DFT results

HSEsol run on lonsdaleite (C) in P63/mmc, (10-10) surface, 8.7 Å film, hydrogen-capped finished: electron affinity (EA) = 0.8 eV
HSE06@PBE run on zinc-blende CdS in F-43m, (110) surface, 10.5 Å film finished: electron affinity (EA) = 4.3 eV; vs lab value: CdS (P63mc): electron affinity = 4.5 eV (n-type)